Simulation summary

According to DFT (r2SCAN), Si-site Ti impurity at the 90-degree Shockley partial dislocation in Si (space group Fd-3m, cubic) (Burgers vector 1/6⟨112⟩, line along ⟨110⟩, glide plane (111), core structure: glide set, with the double-period reconstruction, one defect per 15.4 Å of line) (remark: this method missed its lab check) has a segregation energy to the dislocation for charge state 0, sign chosen so that positive means attraction of 1.02 eV and a segregation energy to the dislocation for charge state -1, sign chosen so that positive means attraction of 1.23 eV.